| compound | space group | functional | bulk elastic modulus [GPa] |
|---|---|---|---|
| Sr2CuSi2O7 | P-421m | r2SCAN meta-GGA | 96 |
| Sr5Mn5O13 | P4/m | r2SCAN meta-GGA | 137 |
| Cu2PtSc3 | P-3m1 | r2SCAN meta-GGA | 113 |
| As4Ga2Sr3 | C2/c | DFT-LDA | 51 |
| AcGa2Ir3 | P6/mmm | r2SCAN meta-GGA | 175 |
| GeK2Te4 | P2_1/c | r2SCAN+rVV10 | 15 |
| AlIn7P8 | F-43m | r2SCAN meta-GGA | 71 |
| MgAgAs-type AuScSn | - | r2SCAN meta-GGA | 101 |
| GaIn11O48W12 | Cmmm | r2SCAN+U | 216 |
| B2CoNb | Pnma | GGA-PBEsol | 301 |
| Al2GeS | I-42d | r2SCAN meta-GGA | 69 |
| TiTa4S10 | R3m | r2SCAN meta-GGA | 40 |